At the WC level, SrMgTi2O6 in Fm-3m (remark: doubtful) shows a hole mass (harmonic mean over directions) of 1.267 m_e.